Task: estimate the r²SCAN+rVV10 result for GeBN2Cl [P1].
Answer: formation energy -0.89 eV/atom

Q: What does r²SCAN give for yttrium silicide (Y₃Si) [No. 63]?
A: The formation energy is -0.50 eV/atom.

Task: estimate the r²SCAN result for yttrium titanium oxide (Y₂TiO₅) [No. 14].
Answer: formation energy -3.69 eV/atom

Q: What does r²SCAN give for nickel niobium silicide (Ni₂NbSi) [No. 164]?
A: The formation energy is -0.55 eV/atom.

Q: What does r²SCAN give for TaN [C2/m] (no spin)?
A: The formation energy is -1.22 eV/atom.
Experimentally, TaN (phase not stated) has a formation enthalpy of -58.2 kcal/mol (298 K).

Q: What does r²SCAN+rVV10 give for manganese copper zinc phosphide (MnCuZnP₂) [No. 1]?
A: The formation energy is -0.26 eV/atom.

Task: estimate the r²SCAN+U result for V₃MgSi₂O₈ [No. 15].
Answer: formation energy -2.73 eV/atom

Q: What does r²SCAN give for zirconium tantalum boride (ZrTa₂B₄) [No. 71] (spin-restricted)?
A: The formation energy is -0.93 eV/atom.

Task: estimate the r²SCAN result for yttrium copper oxide (YCu₂O₄) [No. 15].
Answer: formation energy -1.91 eV/atom

Q: What does r²SCAN give for MnBaSbSe₄ [No. 62]?
A: The formation energy is -1.03 eV/atom.

Q: What does r²SCAN give for Cu3O4 [Fm-3m]?
A: The formation energy is -0.49 eV/atom.

Task: estimate the r²SCAN result for AlCr3S4 [Pm-3m].
Answer: formation energy -0.84 eV/atom

Q: What does r²SCAN+rVV10 give for TiAlAs2 [Pnnm]?
A: The formation energy is -0.76 eV/atom.

Task: estimate the r²SCAN result for Al2WO6 [P-31m].
Answer: formation energy -2.85 eV/atom

Q: What does r²SCAN give for aluminum hafnium vanadium oxide (AlHfVO₆) [No. 30]?
A: The formation energy is -3.12 eV/atom.

Q: What does r²SCAN+U give for MnGeO₅B [No. 2]?
A: The formation energy is -2.16 eV/atom.

Task: estimate the r²SCAN result for lanthanum nickel antimonide (LaNiSb) [No. 216].
Answer: formation energy -0.94 eV/atom

Q: What does r²SCAN give for SrNbWO6 [P21/m]?
A: The formation energy is -2.83 eV/atom.

Q: What does r²SCAN+rVV10 give for Mg₂BeC₃N₆ [No. 7]?
A: The formation energy is -0.69 eV/atom.

Q: What does r²SCAN give for lanthanum yttrium copper oxide (La₂YCuO₅) [No. 157]?
A: The formation energy is -3.19 eV/atom.

Q: What does r²SCAN give for the Ag-Pd-Al compound Ag₂PdAl [No. 4]?
A: The formation energy is -0.44 eV/atom.

Task: estimate the r²SCAN+U+rVV10 result for mercury manganese fluoride (HgMnF₅) [No. 15].
Answer: formation energy -2.25 eV/atom

Task: estimate the r²SCAN result for the Hf-Mn compound HfMn₄ [No. 87].
Answer: formation energy 0.03 eV/atom

Q: What does r²SCAN give for BiRuTcO6 [R3]?
A: The formation energy is -1.23 eV/atom.

Task: estimate the r²SCAN+rVV10 result for gallium selenide (Ga₂Se) [No. 164].
Answer: formation energy -0.41 eV/atom

Task: estimate the r²SCAN+rVV10 result for HfNb2O7 [Pnma].
Answer: formation energy -3.19 eV/atom

Task: estimate the r²SCAN+rVV10 result for BiMg₃As₂P [No. 164].
Answer: formation energy -0.54 eV/atom

Q: What does r²SCAN give for U3N5 [C2/m]?
A: The formation energy is -1.64 eV/atom.

Q: What does r²SCAN+U give for barium lanthanum manganese fluoride (BaLaMnF₇) [No. 19]?
A: The formation energy is -3.94 eV/atom.

Task: estimate the r²SCAN result for the Fe-Be-Al compound FeBe₄Al [No. 216].
Answer: formation energy -0.19 eV/atom

Task: estimate the r²SCAN result for Nb4B [Cmcm].
Answer: formation energy -0.20 eV/atom

Task: estimate the r²SCAN result for Ag₂GeO₃ [No. 39].
Answer: formation energy -0.86 eV/atom